the transition state of the gas-phase protolysis Rh(CH2CHCH2)3 + CH3OH → Rh(CH2CHCH2)2(CH3O) + CH3CHCH2, singlet path; ωB97X-D3(BJ); magnitude of the imaginary frequency 1296 cm-1; total Hirshfeld charge on the first reactant's atoms 0.11 e
Rh(CH2CHCH2)3 + SiH2Cl2 → RhH(CH2CHCH2)2 + SiHCl2CH2CHCH2 TS (ligand exchange, gas phase), via the spin-singlet route; ωB97X-D3(BJ); magnitude of the imaginary frequency 146 cm-1; Rh-Si distance (additional bond between the two reactants) 2.45 Å; Rh-Si Mayer bond order (additional bond between the two reactants) 0.47; total Hirshfeld charge on the first reactant's atoms 0.24 e
transition state for the gas-phase silylation reaction MoO2Br2 + SiH4 → MoO2(SiH3)Br + HBr, via the spin-singlet route; ωB97X-D3(BJ); magnitude of the imaginary frequency 440 cm-1; Mo-H distance (additional bond between the two reactants) 2.10 Å; Mo-H Mayer bond order (additional bond between the two reactants) 0.16; total Hirshfeld charge on the first reactant's atoms -0.08 e
transition state of the gas-phase ligand exchange Pt(CH3)2(cod) + SiH2Cl2 → Pt(CH3)(cod)Cl + SiH2ClCH3, singlet path; cod: 1,5-cyclooctadiene; ωB97X-D3(BJ); magnitude of the imaginary frequency 60 cm-1; Pt-Si distance (additional bond between the two reactants) 2.97 Å; Pt-Si Mayer bond order (additional bond between the two reactants) 0.12; total Hirshfeld charge on the first reactant's atoms 0.54 e
the transition state of the gas-phase silylation Ir(MeCp)(cod) + SiH4 → Ir(SiH3)(cod) + MeCpH, singlet path, step 2 of 2; MeCpH: 1-methylcyclopentadiene, cod: 1,5-cyclooctadiene; ωB97X-D3(BJ); magnitude of the imaginary frequency 739 cm-1; Ir-H distance (additional bond between the two reactants) 1.71 Å; Ir-H Mayer bond order (additional bond between the two reactants) 0.49; total Hirshfeld charge on the first reactant's atoms 0.15 e
transition state (HfCl4 + Si(OOH)(OSiH3)3 → Hf(OOSi(OSiH3)3)Cl3 + HCl, gas phase), singlet path; second reactant: a molecular model of a hydroperoxide; surface modeled: silica; ωB97X-D3(BJ) (remark: another of the model's groups binds in the highest saddle, which may lie too low); magnitude of the imaginary frequency 381 cm-1; Hf-O distance (additional bond between the two reactants) 2.17 Å; Hf-O Mayer bond order (additional bond between the two reactants) 0.40; total Hirshfeld charge on the first reactant's atoms -0.02 e
transition state for gas-phase abstraction from TiCl4 by atomic hydrogen to give TiCl3 and HCl, along the doublet reaction coordinate; ωB97X-D3(BJ); magnitude of the imaginary frequency 1604 cm-1; Ti-H distance (additional bond between the two reactants) 3.32 Å; Ti-H Mayer bond order (additional bond between the two reactants) 0.14; total Hirshfeld charge on the first reactant's atoms -0.03 e; net spin population on the first reactant's atoms 0.39
activated complex in the gas-phase addition reaction between MoO2F2 and HCHO that gives Mo(HCOO)(OH)F2, triplet-state reaction, step 1 out of 2; ωB97X-D3(BJ); magnitude of the imaginary frequency 322 cm-1; Mo-O distance (additional bond between the two reactants) 2.17 Å; Mo-O Mayer bond order (additional bond between the two reactants) 0.38; total Hirshfeld charge on the first reactant's atoms -0.18 e; net spin population on the first reactant's atoms 1.82
the transition state of the gas-phase oxidative addition Pt(CH3)2(CO)2 + SiH4 → PtH(SiH3)(CH3)2(CO)2, singlet path; ωB97X-D3(BJ); magnitude of the imaginary frequency 235 cm-1; total Hirshfeld charge on the first reactant's atoms 0.08 e
transition state of the gas-phase reaction RuCp2 + C6H5OH → Ru(OC6H5)Cp + CpH, singlet path; second reactant: a molecular model of a phenolic hydroxyl; surface modeled: an oxidised carbon mask, or a resist; ωB97X-D3(BJ); magnitude of the imaginary frequency 1237 cm-1; total Hirshfeld charge on the first reactant's atoms 0.16 e
transition state of the gas-phase oxidative addition Rh(C2H4)2(acac) + SiH4 → RhH(C2H4)2(SiH3)(acac), singlet path; acac: acetylacetonate; ωB97X-D3(BJ); magnitude of the imaginary frequency 54 cm-1; total Hirshfeld charge on the first reactant's atoms 0.08 e
transition state of the gas-phase ligand exchange Pt(MeCp)(CH3)3 + SiH2Cl2 → PtH(MeCp)(CH3)2 + SiHCl2CH3, via the spin-singlet route; ωB97X-D3(BJ); magnitude of the imaginary frequency 58 cm-1; Pt-Si distance (additional bond between the two reactants) 2.42 Å; Pt-Si Mayer bond order (additional bond between the two reactants) 0.53; total Hirshfeld charge on the first reactant's atoms 0.00 e